- W2Ta2Se7Te (space group P1, No. 1), substitutional Cl on the Se site (ClSe) (site 6 of 7), 1 in 14: PET-MAD-S 1.6 (machine-learned potential) (remark: doubtful: it includes the strain energy of another functional's geometry) substitution energy -0.32 eV